Calculated properties

Task: estimate the hybrid DFT (HSE06) result for CaSe2 in C2/c (at the lattice parameters of SrSe2).
Answer: calculated band gap 1.44 eV

Task: estimate the DFT-PBEsol result for CsZnP in P-6m2.
Answer: elastic Debye temperature 254.8 K